Calculated properties

1. monoclinic HfO2, Fe-for-Hf substitution, charge 0, spin 2, about C1 symmetry, nucleus: O with 1 Fe at 1.82 Å and 2 Hf at 2.13 to 2.17 Å, 1.82 Å from the atom with the most spin: r²SCAN on HSE06 geometries (remark: the ground state is unsure; in a test radical the isotropic part was over 25% off the all-electron value) isotropic ¹⁷O hyperfine coupling a -7.60 MHz, axial ¹⁷O hyperfine coupling b (A∥ = a + 2b) 3.82 MHz
2. alpha-quartz SiO2 [P3221], Sc on Si's site, charge +1, spin 1, about C1 symmetry, nucleus: O with 2 Si at 1.62 Å, 5.2 Å from the atom with the most spin: PBEsol on HSE06 geometries (remark: a lower, rearranged state exists) isotropic ¹⁷O hyperfine coupling a -0.69 MHz, axial ¹⁷O hyperfine coupling b (A∥ = a + 2b) -9.54 MHz, quadrupole coupling eQVzz/h of ¹⁷O -4.58 MHz, net spin on the atom (in its Voronoi cell) 0.114 electrons